Crystal	Space group	Case	Method	Remark	Result	measured
intermetallic AgAl3	P4/nmm	(110) slab, 8.1 Å thick layer	HSE06	doubtful: it includes the strain energy of another functional's geometry	surface energy 1.02 J m⁻²	-
RbGaSbH	P3m1	neutral Ne interstitial defect (Ne_i), vs. pure elements, 36 atoms/cell	PBEsol	-	energy of formation 0.69 eV	-
Mn2Fe4CoNiPd4	Pmm2	-	HSE03	doubtful: it includes the strain energy of another functional's geometry	excess enthalpy over a mechanical mixture of Pmm2 Mn2Fe4CoNi5 and Pmm2 Mn2Fe4CoPd5 -9.072 meV per atom	-
Cs2GeSe4	P-1	neutral Se monovacancy (V_Se) (site 1 of 3), vs. pure elements, 28 atoms/cell	PET-OMAD-S+D3(BJ) (machine-learned potential)	-	energy of formation 1.23 eV	-
CaH2O2-II	-	neutral H monovacancy (V_H) (site 2 of 2), calculated in a cell of 40 atoms	PBEsol	doubtful	computed largest energy gap near the Fermi level 4.043 eV	-
iron aluminum silicide (Fe3Al2Si3)	P-1	C incorporated on the Si sublattice (C_Si) (7-fold site), 8.33% C substitution	LDA	-	computed energy gap between occupied and unoccupied states 0.170 eV	-
RbNbOBr₄	C2	potassium on the rubidium site, 1 in 4	r²SCAN+D3(BJ)	-	substitutional energy 0.07 eV	-
strontium ruthenium oxide (SrRu2O6)	P-31m	(10-11) slab, 6.8 Å thick layer	HSE06	doubtful: it includes the strain energy of another functional's geometry	surface energy 0.24 J m⁻²	-
BaSi2	P4332	Ga substituting for Si, 6.25% Ga	r²SCAN	-	unit cell dimension a 6.750 angstrom; per-atom volume change ΔV/V_0 0.618 %	-
zirconium aluminum silicide (ZrAl2Si)	I4/mmm	(100) slab, 9.6 Å thick layer	r²SCAN	-	DOS within ~0.2 eV of E_F 0.354 states/eV per atom	-
In4AlP4Sb	Imm2	-	r²SCAN+D4+SOC	-	harmonic mean of the directional hole effective masses 0.172 m0	-
RbScS2O8	P-3	neutral O monovacancy (V_O) (4-fold site), calculated in a cell of 36 atoms	DD-RSH-CAM	doubtful: the cells may differ in a second way, such as a distortion that only some of them made, so their differences needn't come from the stated change	computed largest energy gap near the Fermi level 8.861 eV; computed energy gap between occupied and unoccupied states 8.861 eV	-
aluminum oxide (Al2O3)	Cmc2_1	(100) slab, 9.7 Å thick layer	r²SCAN	-	surface energy 1.96 J m⁻²	Al2O3 (phase not stated): mean surface energy 0.9 J/m²
intermetallic Ta2AuAl	I4/mmm	-	HSE06	-	DOS within ~0.2 eV of E_F 0.377 states/eV per atom; mean carrier speed at the Fermi energy 6.641 10⁵ m/s	-
Si4Sn3Ge	P-43m	Ga incorporated on the Si sublattice (Ga_Si), 25% Ga substitution	LDA	-	DOS within ~0.4 eV of E_F 0.316 states/eV per atom	-
In4Se3S	-	Sb substituting for Se (site 3 of 3) in a sheet, 1 in 12	HSE06	-	computed largest energy gap near the Fermi level 1.153 eV; computed energy gap between occupied and unoccupied states 0.847 eV; total magnetic moment per cell 1 μB; maximum atom-resolved spin moment 0.382 μB	-
Zr3SSe4Te	P3m1	I incorporated on the S sublattice (I_S), 1/4 substitution	HISS	-	DOS within ~0.4 eV of E_F 0.200 states/eV per atom	-
In2Sb2Te5S	Cm	-	r²SCAN+D3(BJ)	-	DOS within ~0.4 eV of E_F 0.134 states/eV per atom; excess enthalpy over a mechanical mixture of P3m1 InSbS3 and P3m1 InSbTe3 7.311 meV per atom	-
RbKLiAs	P21/m	-	HLE16	doubtful	harmonic mean of the directional hole effective masses 5.412 m0	-
intermetallic Ir8Cu	I4/mmm	(110) slab, 11.4 Å thick layer	r²SCAN+SOC	-	DOS within ~0.2 eV of E_F 1.194 states/eV per atom	-
Ti2As	P31m	Ta substituting for Ti (11-fold site), 1 in 18	OFR2	doubtful: it includes the strain energy of another functional's geometry	substitutional energy 0.85 eV	-
intermetallic IrNi5Zn4	P4/mmm	-	LDA	-	DOS within ~0.2 eV of E_F 0.620 states/eV per atom	-
VCo4Ga3	I4/mmm	-	PBEsol	-	DOS within ~0.2 eV of E_F 0.494 states/eV per atom; spin polarisation in the vicinity of the Fermi level 60.08 %; G_Hill 84.97 GPa; Young's modulus E in the Hill approximation 224.6 GPa; elastic tensor component C11 347.1 GPa; elastic tensor component C12 108.3 GPa	-
sodium thallium manganese chloride (NaTl2MnCl6)	I4/m	neutral Cl monovacancy (V_Cl) (next to 1 Mn), vs. pure elements, 30 atoms/cell	PBEsol	-	energy of formation 1.31 eV	-
intermetallic Mg2CuAl	P4mm	(110) slab, 6.4 Å thick layer	PBEsol	doubtful	DOS within ~0.2 eV of E_F 0.495 states/eV per atom	-
Ag2ZnSnS4	I-42m	As substituting for Sn, 1 in 4	HSE06	doubtful: it includes the strain energy of another functional's geometry	substitutional energy 2.12 eV	-
zinc chromium oxide (Zn2Cr3O8)	C2/m	(100) slab, 9.5 Å thick layer	LDA	-	maximum atom-resolved spin moment 2.148 μB	-
intermetallic Hf3RhAu2Al3	P-62m	(10-10) slab, 17.3 Å thick layer	PBEsol	-	E_vac − E_F 3.77 eV	-
lanthanum tin bismuth telluride (La8SnBi3Te4)	R-3m	neutral La monovacancy (V_La) (next to 3 Bi and 3 Te), vs. pure elements, 32 atoms/cell	r²SCAN+rVV10	-	energy of formation 2.99 eV	-
intermetallic MgHf2Ni4Al	P-3m1	-	SevenNet-l3i5 (machine-learned potential)	-	bulk modulus 153 GPa	-
lanthanum yttrium sulfide (La3Y5S8)	R-3m	Te incorporated on the S sublattice (Te_S) (next to 2 La and 4 Y), 1/16 substitution	HSE06	-	substitutional energy 1.65 eV	-
tungsten molybdenum rhenium selenide (WMo2ReSe8)	Pm	-	TM	-	computed band gap 0.00 eV	-